{"formula": "Sn₂SiGeO₈", "sg": "No. 71", "case": "neutral vacant oxygen site (Va_{O}) (next to 1 Ge, 1 Si and 1 Sn), 24 atoms per supercell", "xc": "HSE06@PBE", "computed widest gap near the Fermi level [eV]": 2.820, "computed gap between filled and empty levels [eV]": 2.820}
{"formula": "pyrite-type zinc diselenide", "sg": "No. 205", "case": "(110) face, 8.8-Å-thick slab", "xc": "HSE06@PBE", "computed smallest direct gap [eV]": 1.842}